Calculated properties

Calculations on an O atom (bonded to 1 Ga and 3 Zn; 2.94 Å from the defect) at an O vacancy holding one H (charge -1; as H on metal; the missing O was bonded to 1 In, 1 Ga and 1 Zn; nearest metals In at 1.6 Å, Ga at 1.7 Å, Zn at 2.5 Å, Zn at 2.7 Å and Ga at 3.7 Å) in amorphous InGaZnO4 with r2SCAN meta-GGA (remark: not checked against measurements; a learned potential made the glass; metals trap two of the electrons, and in HSE06 such forms are almost never as stable as charge +1; without the cell's charged background, about 0.2 eV higher per unit of positive charge; with the core hole its sign may differ) yield an initial-state chemical shift of the O 1s binding energy from its mean in the defect-free film of 0.49 eV and an O 1s BE shift (initial state only, same atom, defective minus pristine) of 0.22 eV.